Q: What does r²SCAN+rVV10 give for EtSH adsorbed on chlorinated monoclinic HfO2(-111), with 2.3 terminal Cl and 6.9 bridging Cl per nm² (coverage 0.76 per nm², intact)?
A: The Q<sub>Bader</sub>(adsorbate), net is 0.02 e and the vacuum-level change caused by the adsorbate is -0.09 eV.

Q: What does HSE06 ΔSCF on r²SCAN+rVV10 geometries give for a Hf atom (bonded to 4 Br, and to O of the surface) of intact adsorbed HfBr4 on dried amorphous SiO2, with strained, exposed Si and 1.4 free OH per nm² (coverage 0.69 per nm²) (remark: its lab check passed, but had no case like this; one small patch, and a learned potential made the glass; the surface is metastable, as it has a lower form; its calibration, in a metal, may not carry over; at best metastable, as a reacted form is lower; less sure for a transition metal in a compound)?
A: The Hf 4f7/2 binding energy (referenced to the vacuum level of the adsorbate-free surface, calibrated to one measured line) is 23.22 eV.